Computed values

Task: estimate the r2SCAN+rVV10 result for a Pd adatom on W(110) (remark: this method missed its lab check on barriers).
Answer: Ea for hopping along the fast-diffusion direction 0.514 eV

Q: What does rev-vdW-DF2 give for Ta(CH3O) adsorbed on the N-terminated (10-11) surface of ε-TaN?
A: The net charge of the adsorbed species by Bader analysis is 0.83 e, the ΔΦ_ads at an area of 1.12 nm² per adsorbate is -0.43 eV and the highest harmonic wavenumber of the adsorbate is 2994 cm-1.

Q: What does r2SCAN give for interstitial H in amorphous In-Ga-Zn oxide (In:Ga:Zn = 1:3:6) (charge -1, as a hydroxyl whose O is bonded to Zn at 1.94 Å, In at 2.19 Å, Ga at 2.32 Å, with the next O 1.68 Å from H) (remark: a learned potential made the glass; this method's wavenumbers just missed their lab check)?
A: The harmonic O-H stretching frequency is 3217 cm-1, the r(O–H) is 0.988 Å and the q_Bader(H) is 0.62 e.

Task: estimate the r2SCAN result for an In atom (neighbours O at 2.03, 2.14 and 2.27 Å; H at 1.94 Å; nearest metal In at 2.99 Å; 1.79 Å from the defect) at an O vacancy holding one H (charge 0; as H on metal; the missing O was bonded to 2 In and 2 Zn; nearest metals In at 1.8 Å, In at 2.2 Å, Zn at 2.3 Å, Zn at 2.5 Å and Ga at 4.0 Å) in a-InGaZnO4 at a low density of 5.24 g/cm³ (remark: a learned potential made the glass; this form is never the stable one in HSE06).
Answer: local s spin magnetization inside the PAW sphere 0.030 electrons, atomic p spin population (PAW sphere) 0.014 electrons and d-orbital spin population in the atom's PAW sphere 0.006 electrons

Task: estimate the r2SCAN result for O_i in m-zirconia (charge +2) (remark: such values missed their lab check).
Answer: defect-induced change in the 1s binding energy of one oxygen atom 4.1 Å from the center of the defect (initial-state model, relative to the perfect crystal) 0.54 eV

Task: estimate the r2SCAN+rVV10 result for the reaction O-[C3H9Si]* + Hf(MeCp)2Me(OMe) → O-Hf(MeCp)2(OMe)* + [C3H9Si]Me (Hf(MeCp)2Me(OMe) = methoxo(methyl)bis(methylcyclopentadienyl)hafnium) at a full inhibitor layer of (dimethylamino)trimethylsilane (bound by SiMe3(NMe2) + H* → SiC3H9* + C2H7N; 2.8 per nm²), less one molecule per cell, on a-SiO2 (4.1 OH/nm²) (1.45 nm² cell) (remark: not checked against measurements; one patch of a glass that a learned potential made; the separated products may be too high; the slab has a lower form).
Answer: energy of the separated products relative to the separated reactants -0.38 eV

Task: estimate the ωB97M-V//ωB97X-D3(BJ) result for gaseous Fe(acac) (name: (acetylacetonato)iron) (remark: not checked against measurements).
Answer: VDE of the anion 0.82 eV

Q: What does transition-state theory on r2SCAN+rVV10 give for the reaction HfCl4 → HfCl3* + Cl* at a full inhibitor layer of diethyl disulfide (bound by Et2S2 → 2 C2H5S*; 2.5 per nm²), less one molecule per cell, on Ru(0001) (clean surface) (1.57 nm² cell, gas at 10 Pa) (remark: not checked against measurements; from a constrained structure, not a true saddle; the inhibitors move aside, over an unknown barrier; the product can fall back, so it assumes a further step that takes 1 s; with estimated vibrations)?
A: The log10 of net reaction events per site per second at 150 °C, disregarding competing reactions is -1.4, the log10 of net reaction events per site per second at 250 °C, disregarding competing reactions is -1.0 and the log10 of net reaction events per site per second at 350 °C, disregarding competing reactions is -0.8.

Task: estimate the scalar-relativistic r2SCAN result for an isolated pair of neutral Ca and Ge atoms (lowest electronic state found).
Answer: HOMO eigenvalue at an interatomic distance of 1.8 Å -3.18 eV, HOMO eigenvalue at an interatomic distance of 2 Å -3.48 eV, HOMO eigenvalue at an interatomic distance of 2.2 Å -3.61 eV and HOMO eigenvalue at an interatomic distance of 2.4 Å -3.78 eV

Q: What does r2SCAN+rVV10 give for a free-standing HfO2 slab (parent phase: monoclinic P21/c, orientation: (001), cation layers: 12) (bare) (remark: not checked against measurements; the k-mesh can miss a band edge)?
A: The IP (average of both sides) is 7.39 eV, the mean of the top- and bottom-surface EAs is 3.21 eV and the calculated bandgap energy (counting any surface states) is 4.19 eV.

Task: estimate the ωB97M(2)//PBE0-D3(BJ) result for the gas-phase reaction Zr(MeCp)Et3 → Zr(MeCp)Et2 + Et (remark: not checked against measurements).
Answer: BDE at 298 K 264.2 kJ/mol

Q: What does transition-state theory on r2SCAN+rVV10 give for the reaction CH3* + H* → CH2* + H2(g) (elimination from an adsorbed fragment; the group's H leaves with the other site's H, and its C atom bonds to that site) at an atom of a step's edge and a top atom bonded to it (C-CH3 and Si-H) on otherwise H-covered 4H-SiC(0001) with bilayer steps (2.62 nm² cell) (remark: not checked against measurements)?
A: The log10[k(1100 °C)/s⁻¹] is 0.8, the log10[k(1350 °C)/s⁻¹] is 2.8 and the log10[k(1600 °C)/s⁻¹] is 4.2.

Task: estimate the r2SCAN ΔSCF on r2SCAN+rVV10 geometries result for an N atom (in H9NSi3; bonded to 3 Si, and to Ti of the surface) of reacted trisilylamine (rearranged) on pristine TiN(100) (coverage 0.86 per nm²) (remark: its lab check passed, but had no case like this; other products may be lower).
Answer: N 1s core-level binding energy relative to EF (calibrated against one experimental peak) 398.20 eV, N 1s relative binding energy (substrate line set to zero) 0.98 eV, N 1s BE shift from the substrate line (initial-state part only) -0.13 eV and final-state contribution to the N 1s core-level shift relative to the substrate peak 1.11 eV

Q: What does PW6B95-D3(BJ)//ωB97X-D3(BJ) give for the product complex of the gas-phase protolysis Ru(dmpd)2 + HCl → Ru(dmpd)Cl + Hdmpd (singlet; Hdmpd: 2,4-dimethyl-1,3-pentadiene, dmpd: 2,4-dimethylpentadienyl) (remark: not checked against measurements)?
A: The 298 K enthalpy referenced to the isolated reactants is -58.9 kJ/mol.

Task: estimate the r2SCAN result for an extra Sb atom in amorphous Si3N4 (charge +3, mean over cells' lowest sites) (remark: a learned potential made the glass; the guest binds to a flaw of the glass in some cells).
Answer: Sb Bader charge 1.69 e and total spin moment M_tot 0 Bohr magnetons

Q: What does RPBE on rescaled r2SCAN geometries give for a pair of substitutional aluminum (replacing copper) and interstitial oxygen atoms in copper (Cu) in Fm-3m (108-site supercell, 4.05 Å apart, sharing 1 host neighbour, O beside 6 Cu) (remark: not checked against measurements)?
A: The binding energy Eb (positive values indicate an attractive interaction) is 0.029 eV.